Simulation summary

With ωB97M-V/SMD//B3LYP-D4 with no outer waters, we obtain for [Zr(C₂O₄)(OH)(H₂O)₄]+ in water (pentagonal bipyramidal, singlet, ligand bound by 2 carboxyl O; ligand, in any protonation state: oxalate) an IAO partial charge of Zr of 1.78 e, an IAO charge of oxalate of -1.31 e, a mean net charge per inner-sphere water molecule in the intrinsic atomic orbital basis of 0.21 e, an intrinsic atomic orbital (IAO) charge of the hydroxo ligand of -0.31 e and a charge of the most positive hydrogen atom in the intrinsic atomic orbital basis of 0.449 e. Calculations on aqueous-phase [Zr(C₄H₄O₅)(OH)₂(H₂O)₂] (distorted pentagonal bipyramidal, singlet, ligand bound by 1 alcohol OH and 2 carboxyl O, protonated at coordinated alcohol O; ligand, in any protonation state: L-malate) with ωB97M-V/SMD//B3LYP-D4 with no outer waters yield an IAO partial charge of Zr of 1.73 e, an intrinsic atomic orbital charge on the L-malate ligand of -1.19 e, a ⟨q_IAO⟩ of the OH ligands of -0.45 e, a mean net charge per inner-sphere water molecule in the intrinsic atomic orbital basis of 0.19 e and a charge of the most positive hydrogen atom in the intrinsic atomic orbital basis of 0.440 e.